Formula; Space group; System; Method; Calculated band gap [eV]
Ga3AsSb2; I-4m2; -2.4% uniaxial strain along [001]; r²SCAN; 0.28
Ba2 O6 Ru1 Sn1; P4/mmm; +1% biaxial strain in the (001) plane; GGA-PBEsol; 0.00